Calculated properties

crystal & space group & functional & inverse screening length μ [Å⁻¹] \\
\hline
arsenic trioxide & P2$_{1}$ & a fit to the RPA's screening (on r2SCAN's bands) & 1.28 \\